PBEsol on HSE06 geometries run on wurtzite ZnO [#186], pair made of substitutional Ag on the Zn site and substitutional In on the Zn site, +1 charge state, S = 1/2, symmetry close to C1 finished: net spin on all the Ag atoms = 0.33 electrons, net spin on all the In atoms = 0.00 electrons, net spin on all the O atoms = 0.58 electrons, net spin on all the Zn atoms = 0.08 electrons